{"compound": "the intermediate in the aqueous oxidation of the Ge-Si bond of GeH2-Si on an edge of a ten-atom cage cut from silicon and capped with H, as on a (100) face, with Si elsewhere (a cluster model of SiGe) by peracetic acid", "system": "3 further explicit waters, etchant at 1 mol/L, multistep oxidation; at this point: with the bond whole", "method": "B3LYP-D4/C-PCM", "distance between the central Ge and the leaving Si [Å]": 2.403}
{"compound": "Si(111), with one OH on each top Si atom", "system": "ordered monolayer of the aminosilane C10H17NSi (O-H* + R-SiMe2(NMe2) → O-SiMe2R* + HNMe2, R = phenyl)", "method": "rev-vdW-DF2", "remark": "not checked against measurements; a small difference, which magnifies errors; at one density or more, includes a rearrangement of the surface", "grafting energy per additional molecule between grafting densities of 2.61 and 3.13 nm⁻² (negative = favourable) [eV]": 0.9}
{"compound": "low-density a-InGaZnO4 model with ρ = 5.24 g·cm⁻³", "system": "metal atom (of those within 4 Å) whose 1s level changes most at interstitial H (charge +1)", "method": "LAK ΔSCF on r²SCAN geometries", "remark": "not checked against measurements; a learned potential made the glass; without the cell's charged background, about 0.2 eV higher per unit of positive charge; some sites aren't minima in HSE06; some sites include a lasting rearrangement of the glass", "Ga 2p BE shift vs. the defect-free film's Ga mean (average of 13 Ga sites) [eV]": 0.28, "minimum Ga 2p core-level binding-energy shift over 13 Ga sites (relative to the Ga mean in the defect-free film) [eV]": -0.04, "Ga 2p core-level binding energy shift relative to the Ga average in the defect-free film (maximum over 13 sites where the atom is Ga) [eV]": 0.67}
{"compound": "dissociation of adsorbed CHCCHCHCO into adsorbed CHCCHCHC and O on Ir(100)", "method": "r²SCAN+rVV10//rev-vdW-DF2", "remark": "the same calculation in rev-vdW-DF2 missed its lab check", "forward barrier E_a,fwd, referenced to the adsorbed reactant [eV]": 0.81}